[rev-vdW-DF2//r2SCAN+rVV10] a-SiO2 (4.1 OH/nm²), TiCl4 adsorbed on a full inhibitor layer of acetic acid (bound by AcOH + OH* → C2H3O2* + H2O; 3.4 per nm²), 1.45 nm² cell (remark: not checked against measurements; one patch of a glass that a learned potential made; the slab has a lower form): molecular ΔE_ads (negative for binding) = -0.66 eV